Calculated properties

formula, space group, case, functional, result
HfZrTi2O8, Amm2, -, r2SCAN, heat of formation -3.49 eV atom⁻¹
In2GaAl4P7, Imm2, -, PBE, heat of formation -0.47 eV atom⁻¹
TaSi3C2Ge2, P3m1, pressurized to 12 GPa, PBE, V/N 13.8 Å^3/atom
HfTiO4, P-421m, "+2.4% biaxial strain in the (001) plane, other dimensions held", PBEsol, average nearest-neighbor distance ⟨d_NN⟩ 1.975 Å; minimum first-shell coordination distance d_min of O 1.921 Å; maximum first-shell bond length around oxygen 2.110 Å
WMoS4, -, freestanding sheet, HSE06@PBE, electron affinity 3.73 eV
InAl5P2As4, Pmm2, -, SevenNet-l3i5 (machine-learned potential), heat of formation -0.49 eV atom⁻¹
Au3Cu4, Imm2, +1% biaxial strain in the (001) plane, PET-OMAD-S (machine-learned potential), V/N 13.9 Å^3/atom
In3Ga2Al3P8, Cm, biaxially strained by -0.75% in the (001) plane, PBE0@PBE, calculated band gap E_g 2.65 eV